Simulation summary

amorphous SiO2 with 4.1 OH per nm², Hf(NO3)4 adsorbed on a full inhibitor layer of bis(dimethylamino)dimethylsilane (bound by SiMe2(NMe2)2 + H* → SiC4H12N* + C2H7N; 2.1 per nm²), 1.45 nm² cell by r2SCAN+rVV10 (remark: not checked against measurements; one patch of a glass that a learned potential made; the slab has a lower form) -> energy change on adsorption of the intact molecule (negative if bound) -0.55 eV
a-Si3N4 with an areal density of 4.3 per nm² for NH2 and 4.3 per nm² for NH, CF3COOH adsorbed, 1.16 nm² of surface per supercell by HSE06-D3(BJ)//r2SCAN+rVV10 (remark: not checked against measurements; one patch of a glass that a learned potential made; the slab has a lower form) -> energy change on adsorption of the intact molecule (negative if bound) -0.92 eV
clean Ru(0001) surface, (cyclopentadienyl)tris(dimethylamido)hafnium adsorbed on a full inhibitor layer of benzaldehyde (bound by benzaldehyde → C7H5O* + ½ H2; 2.5 per nm²), less one molecule per cell,, 1.57 nm² of surface per supercell by r2SCAN+rVV10 (remark: not checked against measurements) -> energy change on adsorption of the intact molecule (negative if bound) -1.20 eV
bare W(110), tetrakis(tert-butoxo)hafnium adsorbed on a full inhibitor layer of acetylacetone (enol) (bound by Hacac → C5H7O2* + ½ H2; 2.7 per nm²), 1.48 nm² cell by optB88-vdW//r2SCAN+rVV10 (remark: not checked against measurements) -> energy change on adsorption of the intact molecule (negative if bound) -1.13 eV